* α-cristobalite SiO2(101) with 4.9 single silanols per nm², C atom (in C4H10AlO3; bonded to 3 H and C; one of 2 alike) of the adsorbed product of the step O-AlEt2* + O3 → O-AlEt(OOOEt)* (earlier: AlEt3 monomer binds at O-H and loses Et as C2H6), coverage 0.61 per nm²: r2SCAN ΔSCF on r2SCAN+rVV10 geometries (remark: not checked against measurements; the product may have lower forms) EB(C 1s) − EB(C 1s of C bonded to 3 H and C in gaseous AlEt3) -0.45 eV, initial-state contribution to the C 1s core-level shift relative to C bonded to 3 H and C in gaseous AlEt3 0.08 eV, core-hole screening (final-state) term of the C 1s shift relative to C bonded to 3 H and C in gaseous triethylaluminium -0.53 eV
* (001)-oriented anatase TiO2 after surface hydroxylation (4.7 × 10¹⁴ terminal OH groups/cm²), C atom (bonded to 3 H and C) of intact adsorbed Si(nPr)(OMe)3, areal coverage of 0.78 per square nanometer: HSE06 ΔSCF on r2SCAN+rVV10 geometries (remark: not checked against measurements; the real surface's full reconstruction is left out) core-level C 1s binding-energy shift (relative to C bonded to 3 H and C in gaseous Si(nPr)(OMe)3) -0.20 eV
* adsorbate-free Ge(100) with buckled Ge-Ge dimers in a p(2×2) arrangement, C atom (bonded to H, 2 C and Ru; one of 9 alike) of intact adsorbed RuCp2, areal coverage of 0.78 per square nanometer: PBEsol ΔSCF on r2SCAN+rVV10 geometries (remark: not checked against measurements; partly dissociated, with a bond stretched by over 18%) core-level C 1s binding-energy shift (relative to C bonded to H, 2 C and Ru in gaseous RuCp2) -0.49 eV
* clean (10-10) surface of wurtzite ZnO, C atom (in C5H7O2; bonded to 3 H and C; one of 2 alike) of reacted acetylacetone (enol) (split into C5H7O2 (on Zn) and H (on O)), areal coverage of 0.75 per square nanometer: PBEsol ΔSCF on r2SCAN+rVV10 geometries (remark: not checked against measurements; other products may be lower) C 1s core-level shift relative to C bonded to 3 H and C in gas-phase Hacac, averaged over 2 such atoms -0.86 eV
* clean AlN(10-10) slab, C atom (bonded to 3 H and N; one of 4 alike) of intact adsorbed Hf(NEtMe)4, areal coverage of 0.59 per square nanometer: HSE06 ΔSCF on r2SCAN+rVV10 geometries (remark: not checked against measurements; partly dissociated, with a bond stretched by over 18%; at best metastable, as a reacted form is lower) carbon 1s core-electron binding-energy shift relative to C bonded to 3 H and N in gaseous Hf(NEtMe)4, averaged over 4 such atoms -0.51 eV
* bare, unpassivated (001) surface of the monoclinic polymorph of HfO2, C atom (bonded to 3 H and Al; C-Al 1.95 Å) of intact adsorbed AlMe3, areal coverage of 0.95 per square nanometer: PBEsol ΔSCF on r2SCAN+rVV10 geometries (remark: not checked against measurements; the surface is metastable, as it has a lower form; at best metastable, as a reacted form is lower) chemical shift of the carbon 1s binding energy relative to carbon bound to 3 H and Al in vapour-phase trimethylaluminium -1.01 eV
* pristine Co(0001), C atom (in C2H6Al; bonded to 3 H and Al; one of 2 alike) of the adsorbed product of the step AlMe3 → AlMe2* + Me*, areal coverage of 1.19 per square nanometer: r2SCAN ΔSCF on r2SCAN+rVV10 geometries (remark: not checked against measurements; the product may have lower forms) vacuum-referenced C 1s BE shift (adsorbate-free substrate's work function added) from the vapor-phase AlMe3 value for C with bonds to 3 H and Al -1.42 eV, initial-state part of the C 1s shift (relative to C bonded to 3 H and Al in gaseous AlMe3, after adding the adsorbate-free surface's work function) 0.77 eV, final-state (screening) part of the C 1s shift (relative to C bonded to 3 H and Al in gaseous AlMe3, after adding the adsorbate-free surface's work function) -2.19 eV
* pristine Ti(0001), C atom (bonded to 6 Ti of the surface) of reacted Mo(CO)6 (split into C4MoO4 (on Ti), C (on Ti), O (on Ti) and CO (on Ti)), areal coverage of 0.84 per square nanometer: r2SCAN ΔSCF on r2SCAN+rVV10 geometries (remark: not checked against measurements; other products may be lower) C 1s core-level shift (work function of the adsorbate-free surface added) with respect to C bound to O and Mo in gaseous molybdenum hexacarbonyl -7.04 eV, initial-state part of the C 1s shift (relative to C bonded to O and Mo in gaseous hexacarbonylmolybdenum, after adding the adsorbate-free surface's work function) -3.72 eV, final-state (screening) part of the C 1s shift (relative to C bonded to O and Mo in gaseous hexacarbonylmolybdenum, after adding the adsorbate-free surface's work function) -3.32 eV
* hydroxylated alpha-phase Al2O3 (0001) with 15.3 × 10¹⁴ bridging OH groups per cm², C atom (in C4H10O2Si; bonded to 3 H and C; one of 2 alike) of the adsorbed product of the step O-H* + O-Si(OEt)3* → (O)2Si(OEt)2* + EtOH (earlier: Si(OEt)4 binds at O-H and loses OEt as EtOH), areal coverage of 0.73 per square nanometer: PBEsol ΔSCF on r2SCAN+rVV10 geometries (remark: not checked against measurements; the product may have lower forms) core-level C 1s binding-energy shift relative to C bonded to 3 H and C in gaseous Si(OEt)4 -1.03 eV
* C (Fd-3m), S on C's site next to interstitial C, charge +2, atom: C with 3 C at 1.52 to 1.54 Å and 1 S at 1.71 Å, 1.7 Å from the defect: PBEsol ΔSCF on r2SCAN geometries (remark: such values missed their lab check; one k-point can split like atoms by about 0.3 eV) C 1s core-level shift relative to the perfect crystal 2.19 eV
* OH-terminated m-ZrO2(-111) (4.5 bridging OH nm⁻²), C atom (in C11H24HfN3; bonded to H, 2 C and Hf; one of 5 alike) of reacted HfCp(NMe2)3 (turned into C11H24HfN3 (with H from the slab, on O)), areal coverage of 0.75 per square nanometer: r2SCAN ΔSCF on r2SCAN+rVV10 geometries (remark: not checked against measurements; other products may be lower) C 1s chemical shift ΔEb against C with H, 2 C and Hf neighbours in HfCp(NMe2)3 vapour -0.17 eV
* clean bixbyite In2O3(111) surface, C atom (bonded to 2 H, N and C; C-N 1.46 Å, C-C 1.53 Å; one of 3 alike) of intact adsorbed Hf(NEtMe)4, areal coverage of 0.56 per square nanometer: PBEsol ΔSCF on r2SCAN+rVV10 geometries (remark: not checked against measurements) C 1s binding energy shift relative to C bonded to 2 H, N and C in gas-phase Hf(NEtMe)4 0.04 eV
* bare Mo(110), C atom (in C4H11NSi; bonded to 3 H and C) of reacted SiH3(NEt2) (split into C4H11NSi (on Mo) and 2 × H (on Mo)), coverage 0.89 per nm²: PBEsol ΔSCF on r2SCAN+rVV10 geometries (remark: not checked against measurements; other products may be lower; the hole is probably overscreened in this small cell; a charge-transfer final state, so the main line may lie higher) core-level C 1s binding-energy shift (relative to C bonded to 3 H and C in gaseous SiH3(NEt2), after adding the adsorbate-free surface's work function) -0.20 eV
* clean β-Ga2O3(010) slab, C atom (in C4H10AlO; bonded to 3 H and C; 2.6 Å above the adsorbate-free surface's top heavy atom) of reacted AlMe2(OiPr) (split into C4H10AlO (on Ga and O) and CH3 (on Ga)), areal coverage of 0.73 per square nanometer: HSE06 ΔSCF on r2SCAN+rVV10 geometries (remark: not checked against measurements; the surface is metastable, as it has a lower form; other products may be lower) C 1s core-level shift (CLS) referenced to the C atom with 3 H and one C as neighbors in an isolated AlMe2(OiPr) molecule 0.03 eV
* pristine Rh(111), C atom (bonded to 3 H and C; one of 2 alike) of intact adsorbed iPrOH, areal coverage of 1.01 per square nanometer: PBEsol ΔSCF on r2SCAN+rVV10 geometries (remark: not checked against measurements) core-level C 1s binding-energy shift (relative to C bonded to 3 H and C in gaseous iPrOH, a mean over 2 such atoms, after adding the adsorbate-free surface's work function) -1.00 eV
* OH-terminated amorphous InGaZnO4 (6.9 OH nm⁻²), C atom (bonded to N and 3 C; C-N 1.52 Å, C-C 1.53 Å) of intact adsorbed SiH2(NHtBu)2, areal coverage of 0.43 per square nanometer: r2SCAN ΔSCF on r2SCAN+rVV10 geometries (remark: not checked against measurements; one small patch, and a learned potential made the glass; the surface is metastable, as it has a lower form; a bond of the surface opens) core-level C 1s binding-energy shift (relative to C bonded to N and 3 C in gaseous SiH2(NHtBu)2) -0.43 eV, initial-state part of the C 1s shift (relative to C bonded to N and 3 C in gaseous SiH2(NHtBu)2) 0.54 eV, final-state (screening) part of the C 1s shift (relative to C bonded to N and 3 C in gaseous SiH2(NHtBu)2) -0.97 eV
* pristine Ru(0001), C atom (bonded to O and S) of intact adsorbed COS, areal coverage of 0.99 per square nanometer: PBEsol ΔSCF on r2SCAN+rVV10 geometries (remark: not checked against measurements; at best metastable, as a reacted form is lower) C 1s CLS with the bare substrate's work function added, vs. gaseous COS (C site bonded to O and S) -3.32 eV
* 4H-SiC, C_i–O_i, 4H polytype, charge -2, on the C site with 4 Si at 1.88 to 1.90 Å, atom: C with 1 O at 1.44 Å, 1 C at 1.47 Å and 2 Si at 1.74 to 1.88 Å, part of the defect: PBEsol ΔSCF on r2SCAN geometries (remark: such values missed their lab check) C 1s XPS chemical shift vs. the mean of all carbon sites in the defect-free crystal 0.01 eV
* CoSi2(111) without adsorbates, its outer trilayer consisting of one Co plane between two Si planes, C atom (bonded to 3 H and N; one of 4 alike) of intact adsorbed Hf(NEtMe)4, areal coverage of 0.91 per square nanometer: RPBE ΔSCF on r2SCAN+rVV10 geometries (remark: not checked against measurements) core-level C 1s binding-energy shift (relative to C bonded to 3 H and N in gaseous Hf(NEtMe)4, a mean over 4 such atoms, after adding the adsorbate-free surface's work function) -0.25 eV
* amorphous Ta2O5 with 4.7 OH per nm², C atom (in C6H16HfN2; bonded to 2 H, N and C; one of 2 alike) of the adsorbed product of the step O-H* + O-Hf(NEtMe)3* → (O)2Hf(NEtMe)2* + HNEtMe (earlier: Hf(NEtMe)4 binds at O-H and loses NEtMe as HNEtMe), coverage 0.79 per nm²: PBEsol ΔSCF on r2SCAN+rVV10 geometries (remark: not checked against measurements; one small patch, and a learned potential made the glass; the surface is metastable, as it has a lower form; the product may have lower forms) C 1s binding energy shift relative to C bonded to 2 H, N and C in gas-phase Hf(NEtMe)4 -0.47 eV
* Si(100)-(2×1) with one NH2 and one H coadsorbed on each dimer in a non-alternating arrangement along the row, C atom (in C4F6; bonded to 2 F and C, and to N of the surface; one of 2 alike) of reacted hexafluorobutadiene (turned into C4H4F6N2 (with H4N2 from the slab, on Si)), areal coverage of 0.85 per square nanometer: HSE06 ΔSCF on r2SCAN+rVV10 geometries (remark: not checked against measurements; other products may be lower) C 1s BE shift (reference: C attached to C and 2 F in C4F6 vapor) -1.52 eV
* β-Si3N4(0001) with 6.0 NH2 and 6.0 NH per nm², C atom (in a molecule with no bond to the surface; bonded to 3 H and O; one of 3 alike) of intact adsorbed Si(nPr)(OMe)3, coverage 0.67 per nm²: r2SCAN ΔSCF on r2SCAN+rVV10 geometries (remark: not checked against measurements) core-level C 1s binding-energy shift (relative to C bonded to 3 H and O in gaseous Si(nPr)(OMe)3, a mean over 3 such atoms) -0.75 eV, initial-state part of the C 1s shift (relative to C bonded to 3 H and O in gaseous Si(nPr)(OMe)3, a mean over 3 such atoms) 0.18 eV, final-state (screening) part of the C 1s shift (relative to C bonded to 3 H and O in gaseous Si(nPr)(OMe)3, a mean over 3 such atoms) -0.93 eV
* clean GaN(10-10) slab, C atom (in C8H13Pt; bonded to 3 C, and to N of the surface) of reacted Pt(MeCp)Me3 (split into C8H13Pt (on Ga and N) and CH3 (on Ga)), areal coverage of 1.01 per square nanometer: HSE06 ΔSCF on r2SCAN+rVV10 geometries (remark: not checked against measurements; other products may be lower) core-level C 1s binding-energy shift (relative to C bonded to 3 C and Pt in gaseous Pt(MeCp)Me3) 1.05 eV
* bare Cu(111), C atom (bonded to 3 H and C; one of 4 alike) of intact adsorbed SiH2(NEt2)2, coverage 0.67 per nm²: PBEsol ΔSCF on r2SCAN+rVV10 geometries (remark: not checked against measurements; the hole is probably overscreened in this small cell; a charge-transfer final state, so the main line may lie higher) core-level C 1s binding-energy shift (relative to C bonded to 3 H and C in gaseous SiH2(NEt2)2, after adding the adsorbate-free surface's work function) 0.04 eV
* pristine Ir(111), C atom (in C6H18N3Si; bonded to 3 H and N; C-N 1.48 Å; one of 5 alike) of reacted SiH(NMe2)3 (split into C6H18N3Si (on Ir) and H (on Ir)), areal coverage of 0.98 per square nanometer: PBEsol ΔSCF on r2SCAN+rVV10 geometries (remark: not checked against measurements; other products may be lower) C 1s CLS (ref.: C bonded to 3 H and N in SiH(NMe2)3 gas, WF of adsorbate-free surface added) -0.09 eV